Calculated properties

Calculations on VAgLi2Se4 (I-4) with r2SCAN yield an electron effective mass of 1.20 m_e.
With r2SCAN, we obtain for SnPd2BaSb (P4/nmm) an absorption of a small sphere in water (400 to 700 nm) of 28 μm²/μm³ and an absorption of a small sphere in water (700 to 1350 nm) of 5.8 μm²/μm³.
With r²SCAN+rVV10, we obtain for KRbH2Br4 (I422) a mean Bader charge (Rb) of 0.84 e, a mean Bader charge (K) of 0.86 e, a mean Bader charge (H) of 0.29 e and a mean Bader charge (Br) of -0.57 e.
With r2SCAN, we obtain for Pd6Sb2P (P-62m) a nearest neighbours (Pd–P) of 2.47 Å and a nearest neighbours (Pd–Sb) of 2.66 Å.
With r2SCAN, we obtain for V4NiS8 (P63/mmc) a nearest neighbours (V–S) of 2.34 Å and a nearest neighbours (Ni–S) of 2.38 Å.
Calculations on PdTi6Se2 (P-62m) with r2SCAN yield a plasma frequency of 2.72 eV, a rms Fermi velocity of 3.13 ×10⁵ m/s, a resistivity times mean free path of 21.8 ×10⁻¹⁶ Ω m², a lowest plasma frequency of 1.44 eV, a highest plasma frequency of 4.25 eV and a resistivity times mean free path along best axis of 9.31 ×10⁻¹⁶ Ω m².
Calculations on Hf2ON2 (P1) with HSE06 yield a calculated least direct gap of 3.27 eV, a calculated band gap with spin-orbit coupling of 3.12 eV and a calculated least direct gap with spin-orbit coupling of 3.27 eV.
With r2SCAN, we obtain for Mo3P (I-42m) a reflectance (450 nm) of 59 %, a reflectance (550 nm) of 62 %, a reflectance (633 nm) of 62 % and a reflectance (650 nm) of 63 %.
Calculations on CuPt3Ba4 (Pmm2) with r2SCAN yield an electrons per atom (filled shells, Ba 5p) of 6.0, a band centre from the Fermi level (filled shells, Ba 5p) of -13.95 eV, an electrons per atom (filled shells, Pt 5d) of 9.5, a band centre from the Fermi level (filled shells, Pt 5d) of -2.70 eV, an electrons per atom (filled shells, Cu 3d) of 9.9 and a band centre from the Fermi level (filled shells, Cu 3d) of -2.81 eV.
Calculations on NiMg3Cl8 (R-3m) with r²SCAN+U+rVV10 yield an energy above hull of 6 meV/atom and a density of 2.66 g/cm³.
With r2SCAN, we obtain for AlGa4Mg (P-6m2) a colour CIELAB (L*) of 91, a colour CIELAB (a*) of -1, a colour CIELAB (b*) of -3 and a colour CIELAB (C*) of 3.
With r2SCAN, we obtain for Au6Hf2Mg (C2/m) a field gradient Vzz (Mg) of 0.24 ×10²¹ V/m², a field gradient's asymmetry (Mg) of 0.31, a quadrupole coupling size (Mg) of 1.16 MHz, a highest NQR line (Mg) of 0.341 MHz, a field gradient Vzz (Hf) of -5.98 ×10²¹ V/m² and a field gradient's asymmetry (Hf) of 0.78.